First-principles data

## luzonite-type InGa3As4, substitutional Mg impurity at the In site (MgIn), in the growth that favours it most
r²SCAN+rVV10 with HSE06 band edges results
formation energy with the Fermi level at midgap: 0.43 eV

## Rb2NaHoF6 (space group I4/m), excess electron self-trapped as a small polaron
r²SCAN results
remark: no self-trapped carrier was found
polaron stabilization energy: 0.00 eV